MACE-MPA-0 (machine-learned potential) predicts that the (110) IrCo4Al5 surface in #123 (8.1 Å slab) has a surface energy per unit area of 2.0 J/m^2.